Simulation summary

| Formula | System | Theory | Remark | Specific resistance added to the clean boundary's [fΩ m²] | Specific resistance [fΩ m²] | Mean electron reflection probability [%] | Landauer conductance per area [×10¹⁵ S/m²] |
|---|---|---|---|---|---|---|---|
| Sn at the Σ3 (112)[1-10] symmetric tilt grain boundary (coherent twin) in bcc W | substitutional (W replaced), solute loading 1.36 atoms per nm² | PBEsol + SOC + Landauer transport | the same calculation in r2SCAN missed its lab check on pure metals' clean boundaries; the functionals differ widely on the added resistance; may not be converged | 0.17 | 1.36 | 51.5 | 0.3794 |